How well do first-principles methods describe argyrodite Cu8SiS6?

### Density
| source | value | notes |
|---|---|---|
| HSE06 | 5.1 g/cm³ | calculated |
| r2SCANh | 5.21 g/cm³ | calculated |
| r2SCAN | 5.24 g/cm³ | calculated |
| measured | 5.05 g/cm³ | orthorhombic, directly measured density |
| measured | 5.15 g/cm³ | orthorhombic, calculated from X-ray cell |
| measured | 5.2 g/cm³ | theoretical density from X-ray cell |